Compound & Symmetry & System & Theory & Remark & Result \\
\hline
the reaction Ni(iPr-dad)2(g) + 6 SiH2Cl2(g) → NiSi2(s) + iPr-dad(g) + 4 SiHCl3(g) + CH3CHCH2(g) + CH2CCH2(g) + 2 HCN(g) + 6 H2(g) & - & iPr-dad: 1,4-diisopropyl-1,4-diazabutadiene & ωB97M(2) with measured sublimation enthalpies and rev-vdW-DF2's formation energy of the solid & the same calculation in ωB97M-V missed its lab check & reaction enthalpy at 298 K 3.78 eV \\
La-incorporated HfO$_2$/SiO$_2$ on Si(001) & - & O atom (bonded to 2 Si at 1.64 to 1.70 Å with an angle of 128°; 3.2 Å from the defect's centre; 1.4 Å into the amorphous SiO2 from the Si/SiO2 interface at the channel's upper face) at a Si dangling bond (backed by three Si) (charge -1; 0.4 Å into the Si from the Si/SiO2 interface at the channel's upper face) in a stack & PBEsol ΔSCF on HSE06 geometries & atoms' shifts narrowly missed their lab check; one small model of the interface & core-level O 1s binding-energy shift (relative to the same atom without the defect) -0.39 eV; initial-state part of the O 1s shift (relative to the same atom without the defect) -0.37 eV; final-state (screening) part of the O 1s shift (relative to the same atom without the defect) -0.02 eV \\
6-coordinate surface site on α-AlF$_3$(01$\bar{1}$2) & - & ligand transfer F* + SiCl4 → Cl* + SiFCl3, which hands Cl to a top Al atom (originally bonded to 6 F), 1.92 nm² slab cell & ωB97M-V//r²SCAN+rVV10 & not checked against measurements & adsorption energy before reaction (negative if bound) -0.67 eV; reaction energy (from the separated reactants to the separated products) -0.21 eV; reaction energy (from the separated reactants to the adsorbed products, before desorption) -1.28 eV; desorption energy of the gaseous product 1.07 eV \\
the reaction SiCl3OH* → SiCl3* + OH* on Ru/Si-terminated CsCl-type RuSi(110) & - & - & RPBE//rev-vdW-DF2 & not checked against measurements & reaction energy (each species adsorbed separately) -0.41 eV \\
AbBcA BaCcB-stacked α-In$_2$Se$_3$ bilayer with the fourfold-coordinated sides facing outward & - & at 8 GPa vertical pressure, sites listed from the bottom up, capitals for anions & rev-vdW-DF2 & not checked against measurements; rough, as the gap is nearly or fully closed; a layer's own planes slip at some shifts, so it may keep its form only by symmetry; the stacking is a saddle in r2SCAN+rVV10 once the layers' own planes may shear; a negative gap means that bands overlap & theoretical band gap -0.01 eV \\
amorphous multicomponent oxide with In, Ga and Zn cations in a mole ratio of 3:2:1 & - & Zn atom (bonded to 4 O; 3.84 Å from the defect) at an O vacancy holding one H (charge +1; as H on metal; the missing O was bonded to 2 In and 2 Ga; nearest metals Ga at 2.1 Å, In at 2.2 Å, In at 2.2 Å, Ga at 2.4 Å and In at 3.5 Å) & HSE06 on r²SCAN geometries & such values missed their lab check; a learned potential made the glass & quadrupole coupling C_Q of ⁶⁷Zn 18.9 MHz \\
(C5H5)Al(N(CH$_3$)$_2$)2 adsorbed on NiAl(110) with mixed Al/Ni termination & - & - & rev-vdW-DF2 & - & zero-point energy change on adsorption 0.08 eV; net Bader charge on the adsorbate -0.31 e; work function change on adsorption (one adsorbate per 1.64 nm²) -0.78 eV; highest harmonic wavenumber of the adsorbate 3160 cm-1 \\
β-gallia & C2/m, no. 12 & C at the O position paired with the H interstitial, charge-state-specific ground-state geometry & DD-r²SCAN & its two charges lie on unlike sites or axes; not checked against measurements & transition level above valence band (+3/+1) 3.02 eV; pressure coefficient of the transition level's height above the valence band (+3/+1) 1 meV/GPa; pressure coefficient of the transition level's depth below the conduction band (+3/+1) 43 meV/GPa \\
tungstic oxide & P2$_1$/c, no. 14 & B interstitial & DFT (r2SCAN) & - & distance from the B atom to its nearest neighbour, O (charge +3) 1.36 Å \\
cation-codoped polar orthorhombic ZrO$_2$ containing Mg (3.12% of cation sites) and Mo (3.12% of cation sites) & - & cell and ions relaxed to zero stress, single Zr$_{30}$MgMoO$_{64}$ SQS cell & r²SCAN+rVV10 & - & effective coordination number of O 3.3; mean bond length of O 2.132 Å \\
amorphous In-Ga-Zn oxide (In:Ga:Zn = 2:1:1) & - & O atom (bonded to 1 In, 1 Ga and 2 Zn; 3.06 Å from the defect) at an O vacancy (charge +2; the missing O was bonded to 1 In, 2 Ga and 1 Zn; nearest metals Ga at 2.1 Å, Ga at 2.2 Å, In at 2.7 Å, Ga at 3.0 Å and Zn at 3.1 Å) & LAK on r²SCAN geometries & such values missed their lab check; a learned potential made the glass; includes a lasting rearrangement of the glass & quadrupole coupling C_Q of ¹⁷O -3.07 MHz \\
formation of the MoS⁺/F⁻ ion pair in electron collisions with free MoSF molecules & - & - & B2GP-PLYP-D3(BJ)//ωB97X-D3(BJ) & not checked against measurements; spin-contaminated & thermochemical threshold energy at 0 K 9.70 eV \\
amorphous In-Ga-Zn oxide (In:Ga:Zn = 4:2:3) & - & O atom (bonded to 2 In, 1 Ga and 1 Zn; 3.04 Å from the defect) at an O vacancy holding one H (charge +1; as H on metal; the missing O was bonded to 3 In; nearest metals In at 2.0 Å, In at 2.5 Å, Zn at 2.8 Å, In at 2.9 Å and In at 3.3 Å) & HSE06 on r²SCAN geometries & such values missed their lab check; a learned potential made the glass & quadrupole coupling C_Q of ¹⁷O 2.87 MHz \\
reaction H2* → 2 H* on Si-terminated tetragonal MoSi2(112) precovered with 16.9 Si per nm² & - & slab cell with a surface area of 1.24 nm² & harmonic transition-state theory on RPBE//rev-vdW-DF2 & the surface itself rearranges; the layer rearranges into a lower form than its reference; the layer has a lower arrangement that the search missed; counts from the reactant's rearranged layer & log10 of the forward rate constant in s⁻¹ (200 °C) 3.5; log10 of the forward rate constant in s⁻¹ (300 °C) 4.7; log10 of the forward rate constant in s⁻¹ (400 °C) 5.5; log10 of the backward rate constant in s⁻¹ (300 °C, per site at unit coverages) -3.6 \\
product complex of the gas-phase reaction CH3C(O)OH + Si(OH)3(Si(OH)3) → SiH(OH)3 + Si(OH)3(OC(O)(CH3)) & - & singlet; second reactant: a molecular model of an oxygen vacancy, which is an Si-Si bond; surface modeled: silica & ωB97X-D3(BJ) & - & H-O distance (bond that the reaction breaks) 5.73 Å; H-O Mayer bond order (bond that the reaction breaks) 0.00; Si-Si distance (bond that the reaction breaks) 4.48 Å; Si-Si Mayer bond order (bond that the reaction breaks) 0.00; H-Si distance (bond that the reaction forms) 1.48 Å; H-Si Mayer bond order (bond that the reaction forms) 0.96 \\
the reaction CCHCHCC* → CCHCHC* + C* on Ru(0001) & - & - & non-spin-polarized r²SCAN+rVV10//rev-vdW-DF2 & the same calculation in rev-vdW-DF2 missed its lab check; these minima needn't be the lowest & forward barrier from the local minimum just before the transition state 0.871 eV; reverse barrier from the local minimum just after the transition state 1.574 eV \\
unsupported (001) thin film of brookite-phase TiO$_2$ with 6 cation layers & - & indexing cell 9.2 Å × 5.4 Å × 5.1 Å, H$_2$O uptake of 5 per 50 Å² per side & r²SCAN+rVV10 & not checked against measurements & surface stress along the cell's 5.44 Å edge (positive if tensile) 0.00 N/m; surface stress perpendicular to the cell's 5.44 Å edge (positive if tensile) 0.13 N/m; magnitude of the shear surface stress along the cell's 5.44 Å edge 0.27 N/m \\
amorphous multicomponent oxide with In, Ga and Zn cations in a mole ratio of 1:2:1 & - & O atom (bonded to 1 In and 2 Zn; 3.29 Å from the defect) at an O vacancy (charge +2; the missing O was bonded to 2 Ga and 1 Zn; nearest metals Zn at 2.1 Å, Ga at 2.7 Å, Ga at 2.9 Å, Ga at 3.3 Å and Ga at 3.3 Å) & DFT (r2SCAN) & not checked against measurements; a learned potential made the glass; includes a lasting rearrangement of the glass; without the cell's charged background, about 0.2 eV higher per unit of positive charge; with the core hole its sign may differ & initial-state O 1s binding-energy shift (relative to its element's mean in the defect-free film) -0.09 eV; initial-state O 1s binding-energy shift (relative to the same atom without the defect) 0.13 eV \\
In(NMe2)3 adsorbed on hydroxylated bixbyite In2O3(111), with 3.4 bridging OH per nm² & - & coverage 0.56 per nm², reacted: InC6H19N3 (with H from the surface, on In and O) & r²SCAN+rVV10 & not checked against measurements; counts from the monomer, though the vapour can be largely dimers; other products may be lower & reactive adsorption energy from the gas (negative if exothermic) -3.37 eV \\
bare Co(0001) & - & reaction Hf(NMe2)4 → Hf(NMe2)3* + NMe2* (Hf(NMe2)4 = tetrakis(dimethylamido)hafnium) at a full inhibitor layer of bis(dimethylamino)dimethylsilane (bound by SiMe2(NMe2)2 → SiC6H17N2* + ½ H2; 0.7 per nm²), 1.47 nm² cell, gas at 10 Pa & transition-state theory on optB88-vdW//r²SCAN+rVV10 & not checked against measurements; an unconfirmed saddle; the inhibitors move aside, over an unknown barrier; with estimated vibrations & Arrhenius activation energy of the reaction from the adsorbed state (250 °C) 0.52 eV; log10 of the rate constant of the reaction from the adsorbed state in s⁻¹ (250 °C) 8.1; log10 of the reverse rate constant in s⁻¹ (250 °C) 5.4; log10 of the forward rate per site in s⁻¹, ignoring the reverse reaction (250 °C) 4.1 \\
single strontium adatom on suspended monolayer GaS without defects & - & at its landing site & r²SCAN+rVV10 & this method missed its lab check & distance from the sheet's mid-plane 4.16 Å \\
monoclinic hafnium dioxide & - & Ni at the Hf position, charge -2, spin 1, about C1 symmetry, nucleus: O with 1 Ni at 1.97 Å and 2 Hf at 1.97 to 2.06 Å, 1.97 Å from the atom with the most spin & hybrid DFT (HSE06) & - & principal ¹⁷O hyperfine value (smallest in size) -19.2 MHz; principal ¹⁷O hyperfine value (middle in size) -19.4 MHz; principal ¹⁷O hyperfine value (largest in size) -34.2 MHz; core-polarization part of the isotropic ¹⁷O hyperfine coupling 3.09 MHz \\
bare RuAl(110) & - & Ta atom (in Cl4Ta; bonded to 4 Cl, and to 2 Ru and 2 Al of the surface) of reacted TaCl5 (split into Cl4Ta (on Al and Ru) and Cl (on Al and Ru)), coverage 1.00 per nm² & r²SCAN ΔSCF on r²SCAN+rVV10 geometries & not checked against measurements; other products may be lower; less sure for a transition metal in a compound & core-level Ta 4f7/2 binding-energy shift (relative to Ta bonded to 5 Cl in gaseous TaCl5, after adding the adsorbate-free surface's work function) -4.84 eV; initial-state part of the Ta 4f7/2 shift (relative to Ta bonded to 5 Cl in gaseous TaCl5, after adding the adsorbate-free surface's work function) -1.89 eV; final-state (screening) part of the Ta 4f7/2 shift (relative to Ta bonded to 5 Cl in gaseous TaCl5, after adding the adsorbate-free surface's work function) -2.95 eV \\
wet-etch step in which aqueous OH⁻ breaks the Ga-P bond of the GaP cluster model Ga(OH)$_2$(H$_2$O)-PH$_2$ & - & hydrolysis in 1 M etchant with 6 extra explicit solvent waters & ωB97M-V/C-PCM//B3LYP-D4 & this method missed its lab check; the metal has fewer neighbors than in many solids, so may react far more easily than its film; the metal may hold too few waters; ωB97M-V's barriers on metals are below measured ones & Gibbs energy barrier at 25 °C (largest rise from the reactants or any minimum reached first) 85.1 kJ/mol; log10 of the Eyring rate per bond in s⁻¹ (25 °C, 1 mol/L of etchant) -2.1 \\